{"formula": "(010)-oriented hafnium titanate surface", "sg": "Pc, #7", "case": "9.4 Å thick", "xc": "PBEsol", "E_vac − E_CBM [eV]": 4.69}
{"formula": "MnSb₂F₁₂", "case": "nanosheet", "xc": "r2SCAN+rVV10", "largest on-site spin moment [Bohr magnetons]": 4.255}
{"formula": "(101)-oriented α-diplatinum silicide surface", "case": "13.1 Å thick", "xc": "PBEsol", "average nearest-neighbor distance [Å]": 2.402, "vertical distance between the film's topmost and bottommost nuclei [Å]": 10.93, "minimum distance between any two atoms [Å]": 2.358}
{"formula": "HfSSe", "sg": "P3m1, #156", "case": "neutral Se_S, supercell size: 27 atoms, reference: pure elements", "xc": "optB86b-vdW", "remark": "doubtful: it includes the strain energy of another functional's geometry", "energy of formation [eV]": 0.64}
{"formula": "CdSn₅O₆", "sg": "Pmm2, #25", "case": "nanosheet, number of layers: 1", "xc": "r2SCAN+D3(BJ)", "remark": "doubtful", "E_vac − E_CBM [eV]": 3.21}
{"formula": "InAlPAs", "sg": "Pmm2, #25", "xc": "PBEsol", "incompressibility [GPa]": 70}
{"formula": "InGaAs₂", "sg": "P1, #1", "case": "neutral V_As (site 6 of 6), supercell of 24 atoms", "xc": "PBE+D3(BJ)", "computed occupied-unoccupied gap [eV]": 0.000}
{"formula": "L10 NiPt", "sg": "P4/mmm", "case": "(110) surface, 13.3 Å film", "xc": "PBEsol", "surface formation energy [J/m^2]": 2.47}
{"formula": "CdHg₄STe₄", "sg": "Cm, #8", "xc": "PBEsol", "volumetric mass density [g/cc]": 7.440, "average nearest-neighbor distance [Å]": 2.708, "unit-cell parameter a [Å]": 23.51, "unit cell dimension b [Å]": 4.528, "c-axis length [Å]": 6.346, "lattice parameter β (conventional cell) [°]": 105.6}
{"formula": "Pb₅Sb", "sg": "R32, #155", "case": "neutral Pb_Sb, 24-atom simulation cell, Pb-rich chemical potentials", "xc": "MACE-MPA-0 (machine-learned potential)", "energy of formation [eV]": 0.08}
{"formula": "GeSiCSn", "sg": "P3m1, #156", "case": "neutral V_Sn, supercell of 36 atoms", "xc": "LDA", "density of states N(E) averaged over approximately E_F ± 0.4 eV [states/eV per atom]": 0.197}
{"formula": "WAlN₂", "sg": "P3m1, #156", "xc": "PET-OMat-S (machine-learned potential)", "Voigt–Reuss–Hill shear modulus [GPa]": 87.92, "polycrystalline Young's modulus (Hill) [GPa]": 234.5, "C11 [GPa]": 333.6, "C12 [GPa]": 184.9, "C13 [GPa]": 149.6, "C33 [GPa]": 495.6}
{"formula": "HfZrCN", "sg": "P3m1, #156", "xc": "RPBE", "computed E_gap [eV]": 0.00}
{"formula": "(101̄0)-oriented silicon carbide surface", "sg": "P6₃/mmc, #194", "case": "4.9 Å thick", "xc": "PBEsol", "average nearest-neighbor distance [Å]": 1.966, "vertical distance between the film's topmost and bottommost nuclei [Å]": 3.860, "minimum distance between any two atoms [Å]": 1.953}
{"formula": "Mg₂GeSiN₄", "sg": "Pc, #7", "xc": "SevenNet-0 (machine-learned potential)", "incompressibility [GPa]": 158}
{"formula": "CaHF", "sg": "F-43m", "case": "La substituting for Ca, 1 in 8", "xc": "PBEsol", "substitution energy E_sub [eV]": 1.33}
{"formula": "HfSnO4", "sg": "Cmmm", "case": "(010) surface, 10.4 Å film", "xc": "PBEsol", "remark": "doubtful: it includes the strain energy of another functional's geometry", "surface formation energy [J/m^2]": 1.38}
{"formula": "(112̄0)-oriented CaHfO₂F₂ surface", "sg": "R3m, #160", "case": "3.7 Å thick", "xc": "SevenNet-0 (machine-learned potential)", "surface formation energy [J/m^2]": 0.62}
{"formula": "WMoSe4", "case": "sheet", "xc": "PBE", "E_vac − E_CBM [eV]": 3.75}
{"formula": "MgNi₄S₈", "sg": "R3̄m, #166", "case": "neutral V_Ni (site 2 of 2), supercell of 26 atoms", "xc": "PBE", "mean outward NN displacement Δr around the defect [Å]": 0.034, "maximum change in position of a host atom [Å]": 0.121}
{"formula": "InGaAlSb₃", "sg": "P1, #1", "xc": "PBEsol", "unit-cell parameter a [Å]": 4.419, "unit cell dimension b [Å]": 7.261, "c-axis length [Å]": 11.70}
{"formula": "boron phosphide", "case": "nanosheet", "xc": "HSE06@PBE", "computed E_gap [eV]": 1.35}
{"formula": "tin carbide", "sg": "P6₃mc, #186", "xc": "PBEsol", "computed maximum bandgap in the neighbourhood of the Fermi energy [eV]": 0.871, "computed occupied-unoccupied gap [eV]": 0.871}
{"formula": "alpha-tungsten disilicide", "case": "neutral V_Si, supercell of 27 atoms", "xc": "PBEsol", "density of states N(E) averaged over approximately E_F ± 0.4 eV [states/eV per atom]": 0.339}
{"formula": "SrPbBr₂I₂", "sg": "C2/m, #12", "case": "nanosheet, number of layers: 1", "xc": "PBE+D3(BJ)", "energy of cleavage [J/m^2]": 0.16}
{"formula": "thorium monoarsenide", "sg": "Pm3̄m, #221", "xc": "PET-MAD-S 1.6 (machine-learned potential)", "longitudinal sound velocity v_l (polycrystalline) [km s⁻¹]": 3.120, "transverse wave speed c_T in a polycrystalline solid [km s⁻¹]": 1.169, "Debye temperature from elastic constants [K]": 136.8}
{"formula": "hexagonal molybdenum disilicide", "case": "neutral Liᵢ, supercell of 27 atoms", "xc": "r²SCAN", "maximum change in position of a host atom [Å]": 0.291}
{"formula": "(112̄0)-oriented Al₂AsSb surface", "sg": "R3m, #160", "case": "8.4 Å thick", "xc": "r²SCAN", "average nearest-neighbor distance [Å]": 2.494, "vertical distance between the film's topmost and bottommost nuclei [Å]": 7.215, "minimum distance between any two atoms [Å]": 2.424}
{"formula": "HfZrSnSe6", "case": "neutral Hf-on-Zr antisite in a sheet, 36-atom cell", "xc": "PBEsol", "IP [eV]": 5.74}
{"formula": "Sc2Ge2Te5", "sg": "P-3m1", "case": "neutral O interstitial, 36-atom cell, from the pure elements", "xc": "SevenNet-l3i5 (machine-learned potential)", "remark": "doubtful: it includes the strain energy of another functional's geometry", "energy of formation [eV]": -1.43}
{"formula": "GaAl3O6", "sg": "R3", "case": "neutral Al vacancy (site 3 of 3), 40-atom cell, from the pure elements", "xc": "revTPSS", "remark": "doubtful: it includes the strain energy of another functional's geometry", "energy of formation [eV]": 12.29}
{"formula": "SnSiGe₂", "sg": "Fmm2, #42", "xc": "PBE+D3", "density of states N(E) averaged over approximately E_F ± 0.2 eV [states/eV per atom]": 0.047}